DFT results

slab model of the orthorhombic Pca21 ZrO2 (001) surface (free-standing, 6 cation layers), 1×2 slab, polar direction c, coverage of 2 OH⁻ (positive face) and 2 H⁺ (negative face) per 53 Å² cell, 1 substitutional Si per cell on the Zr sublattice in the positive face's first cation plane by PBEsol on r2SCAN+rVV10 geometries (remark: the same calculation in r2SCAN+rVV10 missed its lab check) → segregation energy from the film's middle (negative if favorable) -1.028 eV per Si
freestanding (-111)-oriented monoclinic HfO2 (P21/c) thin film with a thickness of 6 cation layers, 2×1 cell, bare, doped with 1 Si for Hf per 87 Å² cell, dopants in the second cation layer by LDA on r2SCAN+rVV10 geometries (remark: the same calculation in r2SCAN+rVV10 missed its lab check) → segregation energy from the film's middle (negative if favorable) -0.323 eV per Si